According to PBE, the (112̄0) face of hexagonal CoRh (space group P6̄m2) (t_film = 6.6 Å) has a mean nearest-neighbor separation of 2.479 angstrom, a z_max − z_min of the slab's atomic positions of 5.270 angstrom and a minimum interatomic distance of 2.395 angstrom.
At the PBEsol level, neutral V_Ti in a sheet of GaTiCl₆ (32-atom host supercell, chemical potentials taken from the elemental phases) (remark: doubtful: it includes the strain energy of another functional's geometry) shows an E_form of 3.7 eV.
According to PBE+D3(BJ), neutral Liᵢ in trigonal WSTe (space group P3̄m1) (-2.25% biaxial strain in the (0001) plane of the ordered structure, 24-atom supercell) has a maximum displacement of a host atom from its unrelaxed position of 0.063 angstrom.
According to LDA, Sc_Mo (site 1 of 3) in monoclinic MoSTe (space group Cm) (1 out of 9) has a ΔE_sub of -0.6 eV.